A15 V3Au (space group Pm-3n), -0.8% biaxial strain in the (110) plane; PET-MAD-S 1.6 (machine-learned potential) (remark: without LO-TO splitting); highest Γ-point phonon frequency 257 cm^-1